First-principles data

| compound | space group | case | method | remark | result | measured |
|---|---|---|---|---|---|---|
| gallium(III) arsenide | - | germanium substituting for arsenic, charge -1, atom: As with 4 Ga at 2.44 to 2.47 Å, 4.0 Å from the defect | r²SCAN | - | ground-state partial charge on arsenic from Bader analysis -0.67 e; Δq_Bader(As) relative to the pristine bulk 0.00 e | - |
| amorphous HfO2 with 6.7 OH per 100 Å² of surface | - | reaction [C6H6N]* + HfCp2Cl2 → Cl* + [C6H6N]Hf(C5H5)2Cl (HfCp2Cl2 = dichlorobis(cyclopentadienyl)hafnium) at a full inhibitor layer of aniline (bound by aniline + OH* → C6H6N* + H2O; 4.2 per nm²), 1.19 nm² cell, gas at 10 Pa | transition-state theory on r2SCAN+rVV10 | not checked against measurements; one patch of a glass that a learned potential made; with estimated vibrations | log10 of net reaction events per site per second at 150 °C, disregarding competing reactions -19.0; log10 of net reaction events per site per second at 250 °C, disregarding competing reactions -15.5; log10 of net reaction events per site per second at 350 °C, disregarding competing reactions -13.0 | - |
| a-SiO2 with 4.1 F atoms/nm² | - | etch step (*O)SiF3 + HF(g) + HF(g) → *OH + HF(g) + SiF4(g) (HF breaking the last Si-O back bond, with a second HF as the proton's relay; once the site has reacted with 1 HF), at the Si that starts bonded to F at 1.56, F at 1.57, F at 1.57 and O at 1.61 Å, whose 1.61 Å bond breaks, 1.45 nm² cell | HSE06-D3(BJ)//r2SCAN+rVV10 with a ωB97M-V cluster correction | r2SCAN+rVV10 missed its lab check on barriers; one patch of a glass that a learned potential made; one site of one small amorphous model; the surface is metastable, as it has a lower form | reaction barrier measured from the adsorbed initial state 0.87 eV; energy of the transition state with respect to the infinitely separated reactants 0.25 eV; reverse barrier from the adsorbed products 1.10 eV; overall activation energy (maximum energy rise from any state to any later state, desorption included) 0.87 eV | - |
| the reaction SiH2I* → SiHI* + H* on Si-terminated PtSi(011) (axes b < a < c) | - | - | rev-vdW-DF2 | this method missed its lab check | forward barrier Ea,fwd, referenced to the adsorbed reactant 0.51 eV | - |
| perovskite SrTiO3:Ba (3 Ba_Sr per 4 f.u.) | - | lowest arrangement found, (110) film at +2% biaxial strain, space group Pm, pseudocubic axes a ≤ b | LDA | not checked against measurements; for one orientation of the dopants; omits the quantum motion that keeps real SrTiO3 non-polar; includes local shifts around the defects | mean polar off-centring of titanium along the a axis 0.082 Å; average polar displacement of Ti along b 0.082 Å; mean polar off-centring of titanium along the c axis 0.129 Å | - |
| reaction Co(iPr-amd)2* → Co(CH3CH(CH2)NC(CH3)NCH(CH3)CH3)(iPr-amd)* + H* on Co/Si-terminated CoSi(100) | - | iPr-amd: N,N'-diisopropylacetamidinate | harmonic transition-state theory on r2SCAN+rVV10//rev-vdW-DF2 | the same calculation in rev-vdW-DF2 missed its lab check on barriers; the energy of spin polarization is rev-vdW-DF2's; may be bound too weakly, as this method favours another spin; the barrier may be too low, as DFT didn't follow the whole path; the slab's lower magnetic state isn't used | log10 of the reverse rate coefficient in s⁻¹ per surface site at 300 °C, for unit coverages of the reacting species 6.2; base-10 logarithm of the reactive sticking coefficient at 300 °C 0.0 | - |
| gas-phase Br-loss channel [FeBr(CO)]⁺ → [Fe(CO)]⁺ + Br | - | - | ωB97M-V//ωB97X-D3(BJ) | not checked against measurements; unsure, as CCSD(T) disagrees | dissociation energy at 0 K 2.64 eV | - |
| amorphous WO3 with 4.1 OH/nm² (model of the native oxide on W) | - | acetylacetone (enol) adsorbed, 1.46 nm² cell | r2SCAN+rVV10 | not checked against measurements; one patch of a glass that a learned potential made | energy change on adsorption of the intact molecule (negative if bound) -1.13 eV | - |
| the gas-phase ion-pair formation e⁻ + WF3Cl → WF2Cl⁺ + F⁻ + e⁻ | - | - | ωB97M-V//ωB97X-D3(BJ) | not checked against measurements; a ground state's spin is unsure | reaction threshold energy from thermochemistry at 0 K 10.26 eV | - |
| amorphous Ga-Zn oxide (Ga:Zn = 1:2) | - | O atom (bonded to 2 Ga and 1 Zn at 1.81 to 1.98 Å), defect-free, quenched sample 2 | HSE06 on r2SCAN geometries | such values missed their lab check; a learned potential made the glass | C_Q(¹⁷O) 5.59 MHz | - |
| nickel monosilicide (111) surface | Pnma, no. 62 | outer planes as cut: Si/Ni/Si2/Ni at depths of 0.0/0.2/0.4/0.6 Å, axes: 5.2 × 3.4 × 5.6 Å | r2SCAN+rVV10//rev-vdW-DF2 | not checked against measurements | work function φ 4.86 eV | NiSi (Pnma): work function 4.84 eV |
| regular O atom (as a self-trapping site) near the interface of SiO2 on Si3N4 | - | 1.7 Å into the amorphous SiO2 from interface 2, at a site bonded to 2 Si | r²SCAN | one site in one model; shallow levels aren't counted | lowest-formation-energy charge state across the whole amorphous Si3N4 band gap 0.00 e | - |